Computed values

1. H-terminated diamond(111) (one H per surface C atom), band of the C-H stretch of CH bonded to three C (5 modes per cell) at the reacting site before the step C-H* + MoO2Cl2 → C-MoO2Cl* + HCl, slab model with a cell area of 0.9 nm²: r2SCAN+rVV10 harmonic wavenumber (intensity-weighted mean) 2930 cm-1, anharmonic wavenumber (Morse estimate) 2794 cm-1, harmonic wavenumber with D in place of H 2154 cm-1
2. clean (0001) facet of Ru, C6H6 adsorbed, 1.01 nm² periodic slab model: RPBE//r2SCAN+rVV10 (remark: not checked against measurements) molecular adsorption energy (negative if bound) -0.57 eV
3. a shorted capacitor of tetragonal (P4mm) BaTiO3 (001) between TiC(001) electrodes, 17 cation planes thick, ending in TiO2, rock-salt TiC strained to fit the film, abrupt single-domain model: PBEsol on r2SCAN+rVV10 geometries (remark: not checked against measurements; the electrode is strained by up to 8.2%; carriers spilled into the film in r2SCAN+rVV10, so barriers and fields reflect a pinned band edge, not the interface) out-of-plane electric field in the film (negative if it opposes the polarization) -2.3 MV/cm
4. dissociation of AsH2(NH2)⁺ into AsH2 and NH2⁺ in the gas phase: ωB97M-V//ωB97X-D3(BJ) (remark: not checked against measurements) dissociation energy at 0 K 5.14 eV
5. 4H-SiC (P63mc), complex of interstitial carbon and interstitial carbon (C_i–C_i), 4H polytype, charge 0, Cs symmetry, local vibrational mode: the 4th highest of 7, mostly of atoms other than the defect's C and C: r2SCAN (remark: may lie within the host's longitudinal optical band) share of the mode's kinetic energy (on a C 1.44 Å from the defect's C) 0.60, share of the mode's kinetic energy (on a nearby Si) 0.07, share of the mode's kinetic energy (on a Si 1.71 Å from the defect's C) 0.04
6. Si3Ge:Sn (P-4m2, 12.5% of Ge sites, [Sn] = 1.5×10²¹ cm⁻³), ordered alloy, periodic dopants in charge state q = 0, undoped lattice parameters from r2SCAN, w/o SOC: HSE06 on r2SCAN geometries (remark: not checked against measurements) band velocity relative to the undoped band's (corrected for the array's band folding, conduction band, at the level that one electron per dopant would reach) 1, spectral weight kept by the unfolded band (conduction band, at the level that one electron per dopant would reach) 98 %, share of the band on Sn (conduction band, at the level that one electron per dopant would reach) 4.9 %, share of the band on the replaced atom before doping (conduction band, at the level that one electron per dopant would reach) 4.4 %
7. wurtzite Al0.67Sc0.33N with Ga on 8.33% of the cation sites, (0001) film at 0% biaxial strain, one quasi-random Al28Sc16Ga4N48 cell, single domain: PBEsol (remark: the same calculation in r2SCAN+rVV10 missed its lab check) piezoelectric constant d33,f of a clamped film (along its normal) 13.66 pm/V
8. gas-phase dissociative ionization e⁻ + GaEtCl2 → GaCl2 + C2H5⁺ + 2 e⁻: ωB97M-V//ωB97X-D3(BJ) (remark: not checked against measurements) thermochemical threshold energy at 0 K 11.02 eV
9. Mo((CH3)3CNH2)((CH3)3CN)(NH) adsorbed on Mo/N-terminated β-Mo2N(001): optB88-vdW//rev-vdW-DF2 (remark: the same calculation in rev-vdW-DF2 missed its lab check) formation energy (against Mo(s), CH4(g), NH3(g) and H2(g)) 2.62 eV
10. Hf2Si2O5N2 glass, reaction Si-O + HF → Si-F + H-O of one molecule with one Si-O bond, at one 1.6 Å bond picked for a low transition state, with the attacked Si bonded to 3 O and 1 N, and the leaving O to 1 Si and 1 Hf at an angle of 137° to the bond: r2SCAN+rVV10 (remark: a learned potential made the glass; other bonds change too) zero-point correction to the energy of the molecule beside the bond before it reacts (relative to the free gas and the empty glass) 0.04 eV
11. α-quartz SiO2(0001) after exchange of 7.0 O/nm² for F at a F:O ratio of 2:1, starting from the bare siloxane termination, reaction O(surface) + 2 HF(g) → 2 F(surface) + H2O(g), in-plane supercell area: 1.44 nm2: HSE06//r2SCAN+rVV10 (remark: not checked against measurements; a rebuilt layer, which a real surface needn't reach) mean reaction energy (from zero up to this coverage) -1.23 eV, mean reaction energy (from 4.9 per nm² up to this coverage) -0.67 eV
12. surface reaction AlCl3* + ScBr3* ⟶ AlBrCl3* + ScBr2* on the Al/Sc-terminated Al3Sc(111) slab: r2SCAN+rVV10//rev-vdW-DF2 (remark: this method puts whole depositions too far uphill) reaction energy (each species adsorbed separately) 1.39 eV
13. amorphous In-Ga-O with In:Ga = 1:2, Ga atom (neighbours O at 1.83, 1.87 and 1.88 Å; H at 1.59 Å; nearest metal In at 2.87 Å; 1.59 Å from the defect) at an O vacancy holding one H (charge +1; as H on metal; the missing O was bonded to 1 In and 2 Ga; nearest metals Ga at 1.9 Å, Ga at 2.0 Å, In at 2.3 Å, In at 3.3 Å and Ga at 3.5 Å): HSE06 ΔSCF on r2SCAN geometries (remark: not checked against measurements; a learned potential made the glass; without the cell's charged background, about 0.2 eV higher per unit of positive charge) core-level Ga 2p binding-energy shift (relative to its element's mean in the defect-free film) -0.02 eV
14. BBr adsorbed on the W(110) surface: r2SCAN+rVV10//rev-vdW-DF2 (remark: the same calculation in rev-vdW-DF2 missed its lab check) formation energy (against BH3(g), HBr(g) and H2(g)) -2.85 eV
15. Co growth on Co(0001) by thermal ALD, half-cycle A: CoCl2, half-cycle B: NH3, doses: 10 Pa for 2 s then 100 Pa for 10 s, with 5 s purges: a mean-field microkinetic model on r2SCAN+rVV10//rev-vdW-DF2 (worse than guessing on published processes) (remark: this model missed its lab check; depends on steps whose barriers are unknown; growth may be false or begin too cold, as the functionals may put it too far downhill; no growth of Co; that may be false, as this functional puts deposition too far uphill) net Co growth per cycle (300 °C) 0.00 atoms/nm², net Co growth per cycle (400 °C) 0.0064 atoms/nm²
16. hydroxylated rutile SnO2(110), with 4.7 terminal OH and 4.7 bridging OH per nm², after adsorbing 6.2 HF per nm², reaction HF(g) → HF(surface, split or whole), in-plane supercell area: 1.29 nm2: r2SCAN+rVV10 (remark: not checked against measurements; sensitive to the slab's thickness) mean reaction energy (from zero up to this coverage) -1.02 eV, mean reaction energy (from 4.7 per nm² up to this coverage) -0.78 eV